DFT results

formula  space group  case  theory  remark  result
NaH$_{3}$O$_{2}$  Pbca, no. 61  neutral point defect V$_{O}$ (3-fold site), 48-atom simulation cell  rVV10  -  average outward breathing displacement of the defect's nearest neighbours -0.606 angstrom; maximum host-atom displacement 0.696 angstrom
La$_{2}$NiCuO$_{6}$ (lanthanum nickel copper oxide)  R$\bar{3}$, no. 148  -  DFT-LDA  -  DOS within ~0.2 eV of E$_{F}$ 0.366 states/eV per atom
TaWGe (tantalum tungsten germanide)  P31m, no. 157  point defect Ti$_{Ta}$, sublattice concentration 1/9  DFT (PBEsol)  -  ΔE$_{sub}$ -0.50 eV
IrCuAl2  Cmme  Cd substituting for Ir, 1 in 8  PET-OMat-S (machine-learned potential)  -  ΔE$_{sub}$ 3.85 eV
BaNiGa$_{2}$ intermetallic  R$\bar{3}$m, no. 166  (11$\bar{2}$0) facet, film thickness 4.1 Å  r2SCAN+SOC  -  DOS within ~0.2 eV of E$_{F}$ 0.820 states/eV per atom
nickel disilicide  I4/mmm, no. 139  point defect Co$_{Ni}$, 1-in-8 doping, with -0.75% equibiaxial strain parallel to (001)  SevenNet-0 (machine-learned potential)  -  ΔE$_{sub}$ -0.42 eV
Mg$_{6}$NiO$_{8}$ (magnesium nickel oxide)  Fm$\bar{3}$m, no. 225  -  r2SCAN meta-GGA  -  lattice parameter a 8.327 angstrom
Ta$_{3}$Al$_{2}$C (tantalum aluminum carbide)  P4$_{1}$32, no. 213  point defect Rh$_{Ta}$, sublattice concentration 1/12  r2SCAN meta-GGA  -  lattice parameter a 7.033 angstrom; mean distance between the dopant and its 2 nearest neighbours 2.149 angstrom; change in cell volume per atom -1.085 %
SnGe5Si8  R3m  neutral Ge vacancy (site 3 of 5), 42-atom cell, from the pure elements  DFT (PBEsol)  doubtful: a label or description may not fit the structure that was computed  formation enthalpy 0.79 eV
Na$_{2}$SiTeO$_{6}$  R3, no. 146  neutral point defect Si$_{Te}$, 40-atom simulation cell  TM  -  net spin magnetisation per cell 2 μ_B; maximum local spin moment 0.437 μ_B
KCuS (potassium copper sulfide)  Pnma, no. 62  (001) facet, film thickness 15.5 Å  HSE06 hybrid DFT  -  surface energy per unit area 0.35 J/m²
BaRuIrAs$_{2}$ (barium ruthenium iridium arsenide)  I$\bar{4}$m2, no. 119  -  PBEsol+DMFT  -  maximum PM-phase persistent d-shell moment 0.044 μ_B; max. instantaneous d moment 1.458 μ_B; mass enhancement m*/m 1.044
SrTl$_{2}$O$_{2}$ (strontium thallium oxide)  R$\bar{3}$m, no. 166  -  r2SCAN+D3(BJ)  -  volume per atom 20.6 Å^3/atom
FeCo8Ni3  P-31m  (10-10) surface, 7.4 Å film  r2SCAN meta-GGA  -  mean nearest-neighbour (NN) spacing 2.374 angstrom; height difference between the highest and lowest nuclei in the film 6.024 angstrom; shortest interatomic distance 2.347 angstrom
PdCu$_{4}$ intermetallic  C2/m, no. 12  -  mBEEF  doubtful: it includes the strain energy of another functional's geometry  heat of formation -0.08 eV/atom
Ba2ScO4  I4/mmm  (100) surface, 6.2 Å film  HSE03  -  DOS within ~0.2 eV of E$_{F}$ 0.852 states/eV per atom
CsInBr$_{2}$ (cesium indium bromide)  C2/c, no. 15  -  DFT (PBEsol)  -  hole effective mass (harmonic mean over directions) 0.682 mₑ
ScIn2Al3N6  Cm  Ge substituting for Al (site 2 of 3), 1 in 9  HSE06 hybrid DFT  -  calculated largest eigenvalue gap in the neighborhood of the Fermi level 2.446 eV; calculated highest occupied to lowest unoccupied eigenvalue gap 0.000 eV
ordered In$_{0.5}$GaAl$_{0.5}$S$_{3}$  C2/c, no. 15  -  r2SCAN+SOC  -  calculated lowest direct bandgap 1.750 eV
ordered CoSe$_{1.25}$S$_{0.75}$  R3, no. 146  -  SevenNet-0 (machine-learned potential)  -  transverse acoustic velocity v$_{T}$ in polycrystalline form 2.697 km/s; Debye temperature (elastic) 359.7 K
Pt$_{6}$Al$_{7}$InSi (platinum aluminum indium silicide)  P1, no. 1  -  r2SCAN meta-GGA  -  mean bond length at the Al site for 11-fold coordination 2.811 angstrom
VPd$_{2}$NiGe$_{2}$ (vanadium palladium nickel germanide)  P$\bar{4}$m2, no. 115  (001) facet, film thickness 13.3 Å  PBEsol+DMFT  -  maximum PM-phase persistent d-shell moment 1.544 μ_B; max. instantaneous d moment 2.350 μ_B
CsNaTiO$_{3}$ (cesium sodium titanium oxide)  Cmcm, no. 63  substitutional vanadium on the Ti site, sublattice concentration 1/8  evGW0@r2SCAN  -  calculated largest eigenvalue gap in the neighborhood of the Fermi level 3.729 eV; calculated highest occupied to lowest unoccupied eigenvalue gap 3.729 eV
Ti$_{2}$NbRh$_{3}$ intermetallic  P4/mmm, no. 123  (110) facet, film thickness 8.2 Å  HSE06 hybrid DFT  -  electron work function 4.24 eV